First-principles data

rev-vdW-DF2 predicts that the band of the antisymmetric deformation of CH3 bonded to N (mixed with the antisymmetric deformation of CH3 bonded to C; scissor of CH2 bonded to C and N; 5 modes per cell) at the reacting site before the step O-H* + (O)2Hf(NEtMe)2* → (O)3Hf(NEtMe)* + HNEtMe (earlier: Hf(NEtMe)4 binds at O-H and loses NEtMe as HNEtMe, then the grafted group loses NEtMe as HNEtMe to another O-H) on a-SiO2 terminated by OH at an areal density of 4.1 nm⁻² (supercell cross-section 1.5 nm²) (remark: not checked against measurements; one small patch, and a learned potential made the glass) has an infrared band strength per cell for out-of-plane polarisation of 8.7 km/mol.